Within HISS, an O vacancy with added N near the interface of amorphous Al2O3 on bixbyite In2O3(001) (0.1 Å into the amorphous Al2O3 from interface 1) (remark: one site in one model; a metastable level in HSE06; the same calculation in HSE06 missed its lab check) is found to have a 0/-1 transition level above the VBM of bixbyite In2O3 of 2.34 eV.